crystal  case  theory  remark  result
the aqueous equilibrium [Cu(C2H3N3)(H2O)2]⁺ ⇌ [Cu(C2H3N3)(OH)] + H2O + H⁺  ligand, in any protonation state: 1,2,4-triazole  ωB97M-V/C-PCM//B3LYP-D4 with no outer waters and a literature proton hydration energy  the same calculation in ωB97M-V/SMD missed its lab check  acidity constant pK_a at 25 °C 6.2
acid dissociation [SrCl(H$_2$O)$_7$]⁺(aq) ⇌ [SrCl(OH)(H$_2$O)$_5$](aq) + H$_2$O + H⁺(aq)  -  LC-ωPBE-D3(BJ)/SMD//B3LYP-D4 with no outer waters and a literature proton hydration energy  the same calculation in ωB97M-V/SMD missed its lab check; the method's mean absolute error on like measurements is 4.1 log units  acidity constant pK_a at 25 °C 17.5
the aqueous equilibrium [Y(H2O)8]³⁺ ⇌ [Y(OH)(H2O)7]²⁺ + H⁺  -  ωB97M-V/SMD//B3LYP-D4 with 12 explicit outer waters plus a DLPNO-CCSD(T) correction found without them  the same calculation in ωB97M-V/SMD missed its lab check; the method's mean absolute error on like measurements is 1.9 log units  acidity constant pK_a at 25 °C 6.2
the aqueous equilibrium [Ni(OH)3(H2O)3]⁻ ⇌ [Ni(OH)4(H2O)]²⁻ + H2O + H⁺  -  r2SCAN-D4/SMD//B3LYP-D4 with 12 explicit outer waters  the same calculation in ωB97M-V/SMD missed its lab check; the method's mean absolute error on like measurements is 2.6 log units  acidity constant pK_a at 25 °C 13.1
H⁺ release from aqueous [Co(OH)(H$_2$O)$_5$]⁺ to form dissolved [Co(OH)$_2$(H$_2$O)$_4$]  -  PBE0-D3(BJ)/SMD//B3LYP-D4 with no outer waters and a literature proton hydration energy  the same calculation in ωB97M-V/SMD missed its lab check; the method's mean absolute error on like measurements is 4.1 log units  acidity constant pK_a at 25 °C 14.1
aqueous-phase deprotonation reaction [AuCl(H$_2$O)$_3$]²⁺ → [AuCl(OH)(H$_2$O)$_2$]⁺ + H⁺  -  LC-ωPBE-D3(BJ)/SMD//B3LYP-D4 with no outer waters and a literature proton hydration energy  the same calculation in ωB97M-V/SMD missed its lab check; the method's mean absolute error on like measurements is 4.1 log units  acidity constant pK_a at 25 °C -13.3
[Sn(OH)$_2$(H$_2$O)] = [Sn(OH)$_3$]⁻ + H⁺ in aqueous solution  -  PBE0-D3(BJ)/SMD//B3LYP-D4 with no outer waters and a literature proton hydration energy  the same calculation in ωB97M-V/SMD missed its lab check; the method's mean absolute error on like measurements is 4.1 log units  acidity constant pK_a at 25 °C 9.3
formation of [MoO$_3$Cl]⁻ from [MoO$_2$Cl(OH)(H$_2$O)$_2$] in aqueous solution with release of 2 H$_2$O and one H⁺  -  LC-ωPBE-D3(BJ)/SMD//B3LYP-D4 with no outer waters and a literature proton hydration energy  the same calculation in ωB97M-V/SMD missed its lab check; the method's mean absolute error on like measurements is 4.1 log units  acidity constant pK_a at 25 °C -2.6
[Ag(NH$_3$)(H$_2$O)$_3$]⁺(aq) ⇌ [Ag(NH$_3$)(OH)](aq) + 2 H$_2$O + H⁺(aq)  -  DLPNO-CCSD(T)/CBS//B3LYP-D4 plus ωB97M-V/SMD solvation with no outer waters and a literature proton hydration energy  the same calculation in ωB97M-V/SMD missed its lab check; the method's mean absolute error on like measurements is 4.4 log units  acidity constant pK_a at 25 °C 7.0
the aqueous equilibrium [Cu(SO4)(H2O)2]⁻ ⇌ [Cu(SO4)(OH)]²⁻ + H2O + H⁺  ligand, in any protonation state: sulfate  r2SCAN-D4/SMD//B3LYP-D4 with 12 explicit outer waters  the same calculation in ωB97M-V/SMD missed its lab check; the method's mean absolute error on like measurements is 2.6 log units  acidity constant pK_a at 25 °C 7.4
aqueous equilibrium [Al(C2H7O7P2)(H2O)4]²⁺ + H2O ⇌ [Al(C2H6O7P2)(H2O)5]⁺ + H⁺  ligand, in any protonation state: 1-hydroxyethane-1,1-diphosphonate  LC-ωPBE-D3(BJ)/SMD//B3LYP-D4 with no outer waters and a literature proton hydration energy  the same calculation in ωB97M-V/SMD missed its lab check; the method's mean absolute error on like measurements is 4.1 log units  acidity constant pK_a at 25 °C -1.6
dissociation of [SeO$_3$(OH)]⁻ into [SeO$_4$]²⁻ and H⁺ in water  -  r2SCAN-D4/SMD//B3LYP-D4 with no outer waters and a literature proton hydration energy  the same calculation in ωB97M-V/SMD missed its lab check; the method's mean absolute error on like measurements is 4.0 log units  acidity constant pK_a at 25 °C 6.1
dissociation of [CdF$_3$(H$_2$O)$_3$]⁻ into [CdF$_3$(OH)(H$_2$O)$_2$]²⁻ and H⁺ in water  -  r2SCAN-D4/SMD//B3LYP-D4 with 12 explicit outer waters  the same calculation in ωB97M-V/SMD missed its lab check; the method's mean absolute error on like measurements is 2.6 log units  acidity constant pK_a at 25 °C 10.1
the aqueous equilibrium [Co(H2O2)(O2)(H2O)4]⁺ ⇌ [Co(HO2)(O2)(H2O)4] + H⁺  ligand, in any protonation state: peroxide  ωB97M-V/SMD//B3LYP-D4 with no outer waters and a literature proton hydration energy  this method missed its lab check; the method's mean absolute error on like measurements is 4.1 log units; a ligand is largely a radical, so the oxidation state is only formal  acidity constant pK_a at 25 °C 4.4; ΔG° of reaction at 25 °C 24.8 kJ/mol
C$_2$H$_9$N$_2$⁺ = C$_2$H$_8$N$_2$ + H⁺ in aqueous solution  ligand, in any protonation state: ethylenediamine  r2SCAN-D4/SMD//B3LYP-D4 with 12 explicit outer waters  the method's mean absolute error on like measurements is 2.0 log units; a structure keeps a stray imaginary mode  acidity constant pK_a at 25 °C 8.7
aqueous-phase reaction C$_3$H$_7$NO$_2$ = C$_3$H$_6$NO$_2$⁻ + H⁺  ligand, in any protonation state: L-alaninate  ωB97M-V/SMD//B3LYP-D4 with no outer waters and a literature proton hydration energy  this method missed its lab check; the method's mean absolute error on like measurements is 3.0 log units  acidity constant pK_a at 25 °C 9.4; ΔG° of reaction at 25 °C 53.6 kJ/mol